DFT results

A (11-20)-oriented surface of SnMg6Ca3GeSi3 [P6_3, no. 173] was studied in r2SCAN (remark: may be polar), where its surface energy per unit area equals 0.92 J/m².
As measured, Sn (β, tetragonal, I41/amd) has a work function of 4.38 eV (photoelectric). Within r2SCAN, a (101)-oriented surface of white tin (elemental tin) is found to have a WF of 4.20 eV.
La2PbS4 [I-42d, no. 122] was studied in r2SCAN, where its net magnetization equals 0.00 Bohr magnetons per atom.
Within LDA, cubic Laves phase Cr2Ta is found to have a theoretical energy gap of 0.00 eV.